{"compound": "VBO4", "space_group": "P-1", "method": "r²SCAN", "n-type DOS effective mass [m_0]": 10, "effective DOS Nc (T = 300 K) [cm^-3]": 8.4e+20, "CB1–CB2 separation [eV]": 0.03, "valence-band hole effective mass [m_0]": 6.0, "valence band DOS mass [m_0]": 5.3, "effective density of states for holes at T = 300 K [cm^-3]": 3e+20}